formula  space group  functional  cell volume per atom [Å³ per atom]
monoclinic Au1 Ba1 Ca1 Cl1 O2  P2/m  HSE  23
trigonal Bi2 Ge1 Si1 Te6  P31m  r2SCAN+D3(BJ)  34
tetragonal Hf1 Sc1 Zn3 Zr1  I4/mmm  HSE12s  19
monoclinic Co4 Cu1 Ni8  C2/m  r²SCAN  11
CoNi3B4  Pm  PET-OMat-S (machine-learned potential)  8
orthorhombic Nb2 Si6 Ta1  C222  GGA-PBEsol  14
Sc8AgGa2  C2/m  r²SCAN  22
orthorhombic Ru6 V5 Zn1  Cmmm  r2SCAN+SOC  13
rhombohedral Ba2 Ni1 Rh1  R3m  r²SCAN  34
monoclinic Cd2 K2 S1 Te2  C2/m  GGA-PBEsol  33
orthorhombic Br2 Cl2 Cs2 F2 Si1  Fmmm  GGA-PBEsol  29
monoclinic Fe7 Ni3  C2/m  GGA-PBEsol  11